DFT results

Q: What does r2SCAN meta-GGA give for Mg₆RhAg (I4/mmm)?
A: The reflection dip wavelength λ_dip is 570 nm and the minimum reflectance of the dip is 66 %.

Task: estimate the r2SCAN meta-GGA result for Pt₂RhIn (P4/mmm).
Answer: electronic DOS at the Fermi energy 0.84 per eV per atom

Task: estimate the r2SCAN meta-GGA result for Ta4Nb5Mo (P4/mmm).
Answer: unscreened Drude ħω_p 7.68 eV, minimum principal-axis bare plasma energy ħω_p,min 6.61 eV, lowest bulk plasmon energy 13.87 eV, localised surface plasmon Q factor (−ε1/ε2) for 633 nm light 0.08, solar absorptance of an opaque sample 32 % and visible light transmittance of a 10 nm film 25 %

Task: estimate the r2SCAN meta-GGA result for LaAl₄ (Imma).
Answer: n(La 5d) per atom summed over filled states 2.7, La 5d-band center vs. EF (occupied states) -2.27 eV, n(La 4f) per atom summed over filled states 0.1, La 4f-band center vs. EF (occupied states) -1.46 eV, n(Al 3p) per atom summed over filled states 2.0 and Al 3p-band center vs. EF (occupied states) -3.37 eV